First-principles data

According to r2SCAN, Sr_Si in zinc-blende GeSi (F-43m, No. 216) (ordered model, charge state 0, off-center Sr after relaxation, akin to a vacancy–interstitial complex) (remark: rough, as its electronic state depends on the k-points) has a Sr displacement from the ideal lattice site of 1.02 Å.